Calculated properties

In3As2Sb (space group P1, no. 1), magnesium replacing indium (site 4 of 6), substitution level 1/12 by DFT (PBEsol) -> unit cell dimension a 4.301 angstrom, lattice parameter b 7.719 angstrom, lattice constant c 11.70 angstrom, mean dopant-site bond length (CN = 4) 2.684 angstrom, atomic volume change ΔΩ/Ω0 -0.727 %